We ran DFT (PBEsol) on Ti2Ta2Co3RuAl8 (space group Fmm2) and found that its electronic density of states near the Fermi level (within about 0.4 eV) is 0.694 states/eV per atom and its E_mix (ref. TiTaCo2Al4 and TiTaRu2Al4, both P4mm) is 4.807 meV atom⁻¹. We ran r2SCAN meta-GGA on the (11-20) facet of ZrTiAs2 (space group P-3m1) (9.2 Å thick) and found that its surface energy is 1.48 J m⁻². We ran WC on Sr3CaPd4P4 (space group Pmm2) and found that its electronic density of states near the Fermi level (within about 0.4 eV) is 0.463 states/eV per atom. When a neutral Al-on-Ta antisite (site 2 of 3) in Zr3Ta3Al2C4 (space group P3m1) (36-atom cell) is calculated with HSE06 hybrid DFT, the electronic density of states near the Fermi level (within about 0.4 eV) is 0.267 states/eV per atom. We ran HISS on the (010) facet of MgBeSe2 (space group Cm) (7.7 Å thick) (remark: doubtful: it includes the strain energy of another functional's geometry) and found that its surface energy is 0.43 J m⁻². We ran PET-OMAD-S (machine-learned potential) on Cs8Rb2KNaAs4 (space group Imm2) and found that its modulus of rigidity (Hill average) is 6.66 GPa, its VRH Young's modulus is 16.85 GPa, its ω_max(Γ) of the simulation cell is 126.8 cm-1, its E_mix (ref. Cs4RbKAs2 and Cs4RbNaAs2, both P-6m2) is -0.258 meV atom⁻¹, its VRH Poisson's ratio is 0.264 and its polycrystalline longitudinal sound velocity is 2.305 km s⁻¹. When Ru3Rh2CoAl6 (space group Immm) is calculated with r2SCAN meta-GGA, the ΔHf is -0.88 eV/atom. We ran r²SCAN+SOC on the (110) surface of HfTiNbSi6 (space group Imm2) (9.1 Å film) and found that its electronic density of states near the Fermi level (within about 0.2 eV) is 0.476 states/eV per atom. We ran HSE06 hybrid DFT on a neutral missing manganese atom in TiV2Mn (space group Immm) (simulation box of 36 atoms) and found that its electronic density of states near the Fermi level (within about 0.4 eV) is 0.775 states/eV per atom. We ran OFR2 on Sn4PtS8Se2 (space group Cm) (remark: doubtful) and found that its harmonic average of the effective mass of holes over crystal directions is 0.673 m₀. We ran r²SCAN+rVV10 on a sheet of ZrTi3Te8 and found that its work function is 4.98 eV. We ran HSE06 hybrid DFT on LiCaAs (space group P4/nmm) and found that its ΔHf is -1.16 eV/atom. When cadmium replacing gold in FrKAu4P2 (space group I-4m2) (substitution level 1/16) is calculated with r2SCAN meta-GGA, the substitution energy E_sub is 1.22 eV. When lead replacing sodium (site 1 of 2) in KNa2SbCl6 (space group R3) (substitution level 1/8) is calculated with DFT-LDA (remark: doubtful: the moment doesn't fit the electron count, so bands are partly filled on this k-mesh), the total spin moment ms of the cell is 0.804 μ_B and the largest atomic spin magnetic moment is 0.166 μ_B. We ran r2SCAN meta-GGA on Pt2AuZn6 (space group C2/m) and found that its a-axis length is 8.549 angstrom, its b lattice parameter is 3.841 angstrom, its c is 8.269 angstrom, its ρ_calc is 12.53 g/cm³, its average nearest-neighbour interatomic distance is 2.668 angstrom and its conventional-cell β is 107.1 deg. When the (110) facet of TiTa2 (space group I4/mmm) (9.3 Å thick) is calculated with r2SCAN meta-GGA, the work function is 4.80 eV. We ran HSE06 hybrid DFT on SrAg2Te2 (space group P-3m1) and found that its ΔHf is -0.90 eV/atom. When FeCo8 (space group I4/mmm) is calculated with PET-OMat-S (machine-learned potential), the minimum optical phonon frequency ω_min at the Γ point (imaginary modes negative) is 161.7 cm-1. We ran HSE06 hybrid DFT on SnSi3 (space group P1) and found that its computed widest DOS gap near the Fermi level EF is 0.836 eV and its computed occupied-unoccupied gap is 0.836 eV. We ran r2SCAN meta-GGA on the (010) surface of In2Ga2As3Sb (space group Cm) (8.4 Å film) and found that its average nearest-neighbour interatomic distance is 2.528 angstrom, its distance between the top and bottom atomic planes of the slab is 7.610 angstrom and its shortest interatomic distance is 2.446 angstrom. When V2AlN (space group P63/mmc) is calculated with PET-OMat-S (machine-learned potential), the volume is 11.8 Å³ per atom. When a neutral In interstitial in InGa3Te3S (space group P3m1) (32-atom cell, from the pure elements) is calculated with MS-PBEl (remark: doubtful: it includes the strain energy of another functional's geometry), the formation enthalpy is 1.27 eV. When chlorine replacing sulfur in Sc4PSe2S (space group P2/m) (substitution level 1/4) is calculated with r2SCAN meta-GGA, the substitution energy E_sub is 1.63 eV. When LiCu2SbSe4 (space group I-42m) is calculated with BLYP, the computed widest DOS gap near the Fermi level EF is 0.814 eV and the computed occupied-unoccupied gap is 0.000 eV. We ran r²SCAN+D3(BJ) on Sb6Se6Te2S (space group Cm) and found that its volume is 28.1 Å³ per atom. When a neutral H interstitial in TiNbZn2 (space group P4/mmm) (32-atom cell) is calculated with HSE06 hybrid DFT, the electronic density of states near the Fermi level (within about 0.4 eV) is 0.448 states/eV per atom. We ran r2SCAN meta-GGA on a neutral missing silicon atom (site 3 of 3) in GeSi2 (space group Fmmm) (silicon-rich, 60 atoms/cell) and found that its formation enthalpy is 3.44 eV. We ran r²SCAN+SOC on gold replacing palladium in A15 V3Pd (space group Pm-3n) (substitution level 1/8) (remark: doubtful: it includes the strain energy of another functional's geometry) and found that its substitution energy E_sub is 0.15 eV. We ran DFT-LDA on Y6AsSb5 (space group C2/m) and found that its electronic density of states near the Fermi level (within about 0.4 eV) is 0.155 states/eV per atom. We ran DFT-LDA on In3Bi2SbS6 (space group Cm) and found that its computed energy band gap is 0.37 eV. When the (100) facet of Ga2BN2P (space group Imm2) (6.4 Å thick) is calculated with r²SCAN+rVV10, the conduction band minimum below the vacuum level is 3.56 eV. We ran PET-OMat-S (machine-learned potential) on Fe6AlGaSi4 (space group P6/mmm) and found that its elastic stiffness coefficient c44 is 78.55 GPa, its ω_max(Γ) of the simulation cell is 453.3 cm-1, its E_mix (ref. Fe3GaSi2 and Fe3AlSi2, both P6/mmm) is -0.147 meV atom⁻¹, its VRH Poisson's ratio is 0.257, its polycrystalline longitudinal sound velocity is 7.410 km s⁻¹ and its vt (polycrystal) is 4.238 km s⁻¹.